[optB88-vdW] Sc-Ag-Zn compound ScAgZn2 (Fm-3m), lutetium substitutional on scandium, 1 out of 8 (remark: doubtful: it includes the strain energy of another functional's geometry): substitutional energy = 0.19 eV
[r²SCAN] Mn-Co-Pt compound MnCoPt6 (P4/mmm), neutral vacant cobalt site, supercell size: 32 atoms (remark: not the ground state): density of states N(E) averaged over approximately EF ± 0.4 eV = 0.791 states/eV per atom, spin polarization near the Fermi level = -3.63 %, maximum local spin moment = 4.192 Bohr magnetons
[GGA-PBEsol] calcium copper antimonide (CaCuSb) (P63/mmc), tellurium substitutional on antimony, 1 out of 8: lattice parameter a = 4.416 Å, c-axis lattice parameter = 8.020 Å, mean dopant–neighbour distance over the 3 closest atoms = 2.595 Å, ΔV/V (per-atom volumes) = -0.096 %
[HSE] ordered Mg0.125Cd0.875Te (I-42m), vanadium substitutional on cadmium (site 3 of 3), 1 out of 14 (remark: doubtful: it includes the strain energy of another functional's geometry): substitutional energy = 0.07 eV
[r²SCAN] cobalt silicide (Co8Si) (I4/mmm), (110) slab, d_slab = 15.6 Å: surface energy per unit area = 2.48 J/m2
[PET-OMat-S (machine-learned potential)] Ga3PSb2 (Pmm2), Te substituting for Sb (site 3 of 3), 1 in 8: substitutional energy = -0.12 eV
[r²SCAN] Cu2CdSnS3Se (Cm), neutral vacant selenium site, supercell size: 32 atoms: average outward movement of the atoms coordinating the defect site = 0.075 Å, largest displacement magnitude among host-lattice atoms = 0.525 Å
[r2SCAN+SOC] Ti-Ru-Ir compound Ti4Ru2Ir (P-1): theoretical Eg = 0.00 eV
[MACE-MPA-0 (machine-learned potential)] barium copper germanide (BaCuGe3) (I4mm), potassium substitutional on barium, 1 out of 5: substitutional energy = 1.35 eV
[SevenNet-l3i5 (machine-learned potential)] Ag2In3Bi (Fmm2): formation energy from the elements = -0.03 eV per atom
[r2SCAN+rVV10] BaSi4O9 (P-6c2), gold substitutional on silicon (6-fold site), 1 out of 8: cell spin magnetic moment = 1 Bohr magnetons, maximum local spin moment = 0.418 Bohr magnetons
[AK13] magnesium nickel oxide (Mg6NiO8) (Fm-3m): electron effective mass m* = 1.51 m0
[r²SCAN] Cr-Fe-Rh compound CrFe4Rh (F-43m): density of states N(E) averaged over approximately EF ± 0.4 eV = 0.935 states/eV per atom, spin polarization near the Fermi level = 40.84 %, maximum local spin moment = 3.208 Bohr magnetons
[DFT-LDA] Sn6GeSi5 (Pm), gallium substitutional on silicon (site 3 of 5), 1 out of 10: density of states N(E) averaged over approximately EF ± 0.4 eV = 0.169 states/eV per atom
[r2SCAN-L] manganese vanadium oxide (MnV2O4) (I41/amd), lead substitutional on vanadium, 1 out of 8 (remark: not the ground state): spin polarization near the Fermi level = 97.91 %, cell spin magnetic moment = 33 Bohr magnetons, maximum local spin moment = 4.416 Bohr magnetons
[vdW-DF2] Sc2Ti2Ge2N (I4/mmm) (remark: doubtful: it includes the strain energy of another functional's geometry): formation energy from the elements = -0.94 eV per atom